Simulation summary

band alignment (HSE06, as a correction to r2SCAN+U) predicts that a NiZr(BO$_{3}$)$_{2}$(01$\bar{1}$2) slab [R$\bar{3}$] (against: GaAs) (remark: about 1.9 eV less on a face of like energy) has a hole barrier height Φ$_{h}$ from GaAs (HSE06) of 3.48 eV.
band alignment (HSE06, as a correction to r2SCAN) gives a Zr$_{3}$TiO$_{8}$(001) slab [I$\bar{4}$2m] (remark: about 0.5 eV less on a face of like energy) a hole barrier height Φ$_{h}$ from GaAs (HSE06) of 3.40 eV.